formula & symmetry & theory & result \\
\hline
YbBrCl2 & C2/m & r2SCAN+rVV10 & Cl NQCC (absolute value) 9.54 MHz; highest zero-field quadrupole resonance frequency of the Cl nuclei 4.78 MHz \\
Ni8Ir & I4/mmm & r2SCAN meta-GGA & volume magnetization μ0M 0.85 T; P(EF) -69 % \\